DFT results

| Crystal | Symmetry | System | Method | Result |
|---|---|---|---|---|
| SbPO4 | P21/m | sheet, 1 layer | r2SCAN+D3(BJ) | IP 6.98 eV |
| Rh3Te4(001) surface | No. 12 | t_film = 11.8 Å | AM05 | near-Fermi-level density of states (DOS, window half-width ≈ 0.2 eV) 0.677 states/eV per atom |